DFT results

[GGA-PBEsol] Co2Ni3Pt (space group R-3m), (0001) facet, d_slab = 18.5 Å: WF = 5.2 eV
[r2SCAN+rVV10] GeSb4Se4 (space group P-3m1), Al incorporated on the Ge sublattice (AlGe), site fraction 1/4 (remark: doubtful: the k-mesh, or the interpolation on it, may be too coarse): average distance from the dopant site to its 6 nearest neighbors = 2.675 Å
[HSE06] CuZr8 (space group I4/mmm), (100) facet, d_slab = 18.9 Å (remark: doubtful: it includes the strain energy of another functional's geometry): surface formation energy = 1.8 J/m^2
[AM05] CoNiPt4 (space group P4/mmm), (110) facet, d_slab = 7.7 Å: DOS near EF (about ±0.2 eV) = 1.424 states/eV per atom, spin polarization near the Fermi level = -38.80 %, maximum site-projected spin moment = 2.000 μ_B
[PET-OMat-S (machine-learned potential)] AlHfNiPd (space group P-6m2), (11-20) facet, d_slab = 6.2 Å: surface formation energy = 1.8 J/m^2
[GGA-PBEsol] AuCa6Sb2 (space group P-62m), (10-10) facet, d_slab = 14.2 Å (remark: doubtful: the k-mesh, or the interpolation on it, may be too coarse): DOS near EF (about ±0.2 eV) = 0.364 states/eV per atom
[HSE06+D3(BJ)] ZrVI6 (space group P-31m), Br substituting for I, 1 in 18 (remark: not the ground state; doubtful: it includes the strain energy of another functional's geometry): substitutional energy = -0.4 eV
[r²SCAN] Pd2W (space group Immm), (100) facet, d_slab = 4.1 Å: WF = 4.8 eV
[HSE12s] L12 GeNi3, Sb incorporated on the Ni sublattice (SbNi), site fraction 1/24 (remark: doubtful: the average over energy may be far from the value at the Fermi level itself, and can even change the other way): DOS near EF (about ±0.4 eV) = 0.383 states/eV per atom
[MACE-MPA-0 (machine-learned potential)] AlAu (space group P4/nmm), neutral C interstitial defect (C(i)), 32-atom host supercell, Al-rich regime: formation energy = 2.9 eV
[r²SCAN] Ge3Si5Ti3Zr (space group P2): DOS near EF (about ±0.4 eV) = 0.350 states/eV per atom
[r2SCANh] stannite CZTS, vanadium incorporated on the Cu sublattice, site fraction 1/8 (remark: doubtful: the cell isn't fully relaxed): calculated widest gap in the density of states around EF = 0.732 eV, calculated electronic gap between occupied and empty levels = 0.000 eV, net spin magnetisation per cell = 3.25 μ_B, maximum site-projected spin moment = 2.472 μ_B
[LDA] 1T-hafnium diselenide, Pt incorporated on the Hf sublattice (PtHf), site fraction 1/9: calculated widest gap in the density of states around EF = 0.487 eV, calculated electronic gap between occupied and empty levels = 0.487 eV [expt.: undoped HfSe2 (P-3m1): band gap 1.13 eV]
[HISS] GeSmTi (space group I4/mmm): total magnetic moment per atom = 2.3 Bohr magnetons per atom
[LDA] Y2NiSi2 (space group C2/m): DOS near EF (about ±0.2 eV) = 0.804 states/eV per atom
[SevenNet-l3i5 (machine-learned potential)] AgBa2CuF2Te2 (space group P-4m2), neutral missing Ag atom (VAg), 32-atom supercell, referenced to the pure elements: formation energy = -0.1 eV